Calculated properties

crystal, symmetry, case, experiment, functional, remark, result
V2Si, Pnma, -, -, r²SCAN, -, incompressibility 140 GPa
B1 YS, -, -, "density = 4.95 g/cm³ (cubic, theoretical density)", r2SCAN+rVV10, -, ρ 4.81 g cm⁻³; formation energy with respect to competing phases -35 meV per atom; crystal binding energy relative to isolated atoms 6.02 eV per atom; N(EF) 0.44 per eV per atom
Mg2SnSiN4, I-42m, -, -, Boltzmann equation in r2SCAN, -, "coherence fraction κC/(κP + κC) at 300 K from r2SCAN BTE calculations 0.31 %; lattice thermal conductivity anisotropy ratio κ_max/κ_min at 300 K (BTE, r2SCAN) 1.27; minimum over directions of the lattice thermal conductivity κl at 300 K from r2SCAN Boltzmann transport 41.86 W/(m·K); average frequency-normalised phonon broadening at 300 K at the r2SCAN level 0.3 %; r2SCAN direction-averaged lattice thermal conductivity κL at 300 K 49.32 W/(m·K)"
Zr₂AlN MAX phase, -, (213̄0) slab, -, PBEsol, -, vacuum work function 3.2 eV
Ruddlesden-Popper Ba₂ZrO₄, "I4/mmm, tetragonal", -, -, BSE on r2SCAN, -, X-ray linear dichroism (XLD) at the oxygen K edge 1.59 Mb; E_CBM − E_peak for the first O K-edge XANES peak (BSE) 0.1 eV
chalcopyrite-type ZnSiP₂, -, -, -, "AMSET without the carriers' screening of phonons (r2SCAN's bands fitted to HSE06's, with spin-orbit coupling)", -, "relative contribution of polar optical phonons to hole scattering in the pure crystal at 600 K 88 %; thermoelectric power factor (PF) anisotropy ratio, best/worst axis, with hole doping optimized for the best axis (AMSET, T = 600 K) 1.0; AMSET best-axis power factor S²σ at optimal hole doping at 600 K 49.2 μW/(cm K²); p-type conductivity at p = 10¹⁹ cm⁻³ and 600 K (AMSET) 76 S/cm; AMSET-calculated mobility at 600 K for a hole concentration of 10¹⁹ cm⁻³ 47 cm² V⁻¹ s⁻¹"
Pd₄AuB, "C2/m, monoclinic", -, -, r2SCAN with the coupling to phonons, -, linear specific heat coefficient at the r2SCAN level 4.54 mJ/(mol K²)
LiHf₃S₆, "P3̄m1, trigonal", -, -, r2SCAN+rVV10, -, shear modulus 31 GPa; modulus of elasticity 76 GPa
CuBeGaSe₃, "Cm, monoclinic", -, -, r²SCAN, -, "κL along the highest-κ direction at 300 K (r2SCAN, BTE) 12.18 W/(m·K)"
Nd₄SbTe₃, "I4/mmm, tetragonal", -, -, r²SCAN, 4f moments left out, total magnetic moment per atom 0.0 μB per atom
tellurantimony (Sb₂Te₃), -, -, -, optB86b-vdW, -, total magnetic moment per atom 0.0 μB per atom
Ba₃Si₂As₄, "C2/c, monoclinic", -, -, Boltzmann equation in r2SCAN, -, "coherence fraction κC/(κP + κC) at 300 K from r2SCAN BTE calculations 12.41 %; lattice thermal conductivity anisotropy ratio κ_max/κ_min at 300 K (BTE, r2SCAN) 1.40; minimum over directions of the lattice thermal conductivity κl at 300 K from r2SCAN Boltzmann transport 1.01 W/(m·K); average relative linewidth ⟨Γ/ω⟩ at 300 K from the r2SCAN phonon Boltzmann equation 1.95 %; average κL at 300 K (BTE, r2SCAN) 1.15 W/(m·K); isotropically averaged lattice contribution to the thermal conductivity for a crystallite size of 50 nm at 300 K (DFT, r2SCAN) 0.8 W/(m·K)"
Ga₂Te₃, "Cc, monoclinic", -, Ga2Te3 (F-43m): band gap = 1.1 eV (298 K), HSE06, -, theoretical min. direct gap 1.54 eV; theoretical band gap in the presence of spin-orbit coupling 1.15 eV
Y2ReO5, P4/n, -, -, r²SCAN, -, incompressibility 148 GPa
Sc3Al5O12, Ia-3d, "temperature: 300, mass of: Sc, mass: 88.9", -, "Boltzmann equation in r2SCAN, with Sc's mass set to 88.9", -, "mean relative phonon linewidth at 300 K (BTE, r2SCAN, one element's mass changed) 2.64 %; Γ_4ph/Γ_total of heat-carrying phonons at 300 K (r2SCAN, BTE, mass of one element changed) 8.6 %"
Bi₂FeTe₄, "Pnma, orthorhombic", -, -, r²SCAN, -, ρ 7.31 g cm⁻³; formation energy with respect to competing phases 122 meV per atom; crystal binding energy relative to isolated atoms 2.73 eV per atom